Calculated properties

According to HSE06, ScPt5As in P4/mmm (remark: doubtful: the average over energy may be far from the value at the Fermi level itself, and can even change the other way) has a density of states within about 0.4 eV of the Fermi level of 0.178 states/eV per atom. At the TASK level, Br substituting for O (4-fold site) in Ba₄Ta₂O₉ in P6₃/m, no. 176 (substitution level 1/18) (remark: doubtful: differences from other cells or methods may come from unequal k-meshes, smearings or other settings) shows a largest spin moment on one atom of 0.609 μB. At the PBEsol+DMFT level, α-zinc orthovanadate shows a largest lasting moment of a d shell in the paramagnet of 0.026 μB and a largest instantaneous moment of a d shell of 1.478 μB. According to LDA, Hg₃InGa₂Te₃I₃ in P31m, no. 157 has a volume of 31.2 Å³ per atom. According to HSE06, a (10-10) film of GdLa2O3 (about 9 Å thick (on the ordered crystal's own axes), with Lu for the outermost La) has a calculated band gap of 0.00 eV. According to HSE06, Pd₅Zn₂Si(100) surface in Pbam, no. 55 (8.1 Å slab) (remark: doubtful: it includes the strain energy of another functional's geometry) has a surface energy of 1.37 J/m². At the SevenNet-0 (machine-learned potential) level, YInSe₃ in P2₁/m, no. 11 shows a formation energy of -1.20 eV per atom. At the PBEsol level, La substituting for Sr (15-fold site) in Sr₃PtSn₃ in P-1, no. 2 (substitution level 1/12) (remark: doubtful: the average over energy may be far from the value at the Fermi level itself, and can even change the other way) shows a density of states within about 0.4 eV of the Fermi level of 0.439 states/eV per atom. According to HSE06, the (100) surface of Nb6WPt in I4/mmm (9.2 Å film) (remark: doubtful: it includes the strain energy of another functional's geometry) has a surface energy of 2.52 J/m². According to HSE06, Cu₄Ga₃AlO₈ in P2/m, no. 10 has a calculated widest gap near the Fermi level of 2.720 eV and a calculated gap between filled and empty levels of 2.720 eV. According to PET-OMAD-S (machine-learned potential), Mg₂Y₃In in P4/mmm, no. 123 (remark: without LO-TO splitting) has a highest zone-center phonon of 220 cm⁻¹. At the r²SCAN+D3(BJ) level, the (100) surface of TiRh5 in Cmmm (3.8 Å film) shows a density of states within about 0.2 eV of the Fermi level of 1.692 states/eV per atom. At the PBEsol level, MgCu₂SiS₄(100) surface in I-42m, no. 121 (13.4 Å slab) shows an ionization energy of 5.62 eV. At the HSE06 level, cuprous oxide(110) surface in Cmcm, no. 63 (13.1 Å slab) shows an electron affinity of 4.29 eV. In experiments on Cu2O (Pn-3m), the electron affinity is 3.1 eV (approximate value). At the PBEsol level, Au substituting for Rh in TiRh₃ in P6₃/mmc, no. 194 (substitution level 1/18) shows a density of states within about 0.4 eV of the Fermi level of 0.865 states/eV per atom. According to r²SCAN+SOC, a neutral missing Ir atom in SrCa₂Ir in Cmcm, no. 63 (24-atom supercell, referenced to the pure elements) (remark: doubtful: it includes the strain energy of another functional's geometry) has a formation energy of 1.12 eV. According to SevenNet-0 (machine-learned potential), a neutral B interstitial in MgPt5Ga in P4/mmm (28-atom cell, from the pure elements) has a formation energy of -0.22 eV. According to MACE-MPA-0 (machine-learned potential), BaGa2Te4 in Cccm has a shear modulus (Hill average) of 12.85 GPa, a Young's modulus (Hill average) of 31.52 GPa, a highest zone-centre vibration of the computed cell of 213.4 cm⁻¹, a Poisson's ratio (Hill average) of 0.227, a longitudinal speed of sound in a polycrystal of 2.682 km/s and a transverse speed of sound in a polycrystal of 1.595 km/s. At the PBEsol level, a neutral interstitial B atom in PdCuSn₄ in Fmmm, no. 69 (24-atom supercell, referenced to the pure elements) (remark: doubtful) shows a formation energy of 2.29 eV. At the PBEsol level, MgAg₈In₂(100) surface in C2/m, no. 12 (14.3 Å slab) shows a surface energy of 0.97 J/m². At the LDA level, tetragonal perovskite SnTiO₃ (remark: doubtful) shows an electron effective mass of 0.99 electron masses. According to TM, CuClI in C2/m, no. 12 (remark: doubtful: it includes the strain energy of another functional's geometry) has a formation energy of -0.43 eV per atom. At the r²SCAN level, Ta5Ru3 in P4/mmm shows a calculated band gap of 0.00 eV. At the r²SCAN+rVV10 level, N substituting for O (site 2 of 4) in Cs2Li2TiO4 in P-1 (1 in 16) shows a net spin moment of the cell of 1 μB and a largest spin moment on one atom of 0.673 μB.